Computed values

dissociation of adsorbed NHNH into adsorbed NHN and H on Cu(111) / optB88-vdW//rev-vdW-DF2 (remark: not checked against measurements) / reaction energy (each species adsorbed separately) 0.35 eV
displacement of one H$_{2}$O from [Ni(H$_{2}$O)$_{6}$]²⁺(aq) by C$_{4}$H$_{4}$O$_{4}$²⁻(aq) to form [Ni(C$_{4}$H$_{4}$O$_{4}$)(H$_{2}$O)$_{5}$](aq), ligand, in any protonation state: succinate / r²SCAN-D4/SMD//B3LYP-D4 with 12 explicit outer waters (remark: the same calculation in ωB97M-V/SMD missed its lab check; the method's mean absolute error on like measurements is 1.9 log units) / log10 of the binding constant at 25 °C 7.5
titanium at the (10$\bar{1}$2)[1$\bar{2}$10] symmetric tilt grain boundary in hcp ruthenium, area per solute atom of 0.69 nm² / RPBE (remark: the same calculation in r2SCAN missed its lab check) / segregation energy from a substitutional site in bulk Ru (negative if bound) (most stable site) -0.37 eV
2H-WSe2 [P63/mmc], Sb on Se's site, with the pure elements as reservoirs / r²SCAN+rVV10 with HSE06 band edges (remark: not checked against measurements) / formation energy with Fermi level in mid gap 1.88 eV / most stable charge with Fermi level in mid gap -1 e